Calculations on the recoil ejection of N from the surface of initially bare Cu(110), then modified (added N: 5.6 per nm²) (kick along the outward normal to the N atom, which has 4 N-Cu bonds to the surface and is outermost, 0.72 nm² cell at 0 K, one trajectory after a recoil of 5.747 eV) with r2SCAN molecular dynamics yield a largest force drawing N back toward the surface of 3.54 eV/Å, a vertical distance risen by N at the point of strongest force of 1.07 angstrom, a θ_exit (from the surface normal, as the N comes clear) of 5 degrees, a tangential kinetic energy of the nitrogen atom as it breaks free of the surface of 0.00 eV, an Ek(slab) when the N gets clear of the surface of 0.28 eV and a largest slab-atom displacement at the moment the ejected N comes clear of 0.35 angstrom.